Computed values

RuIn3 (P42/mnm) was studied in DFT (r2SCAN), where its shear modulus equals 54 GPa and its Young's modulus equals 135 GPa.

Within r²SCAN+rVV10, tin diselenide (SnSe₂) (R3̄m) is found to have an exfoliation energy of 17.1 meV/Å².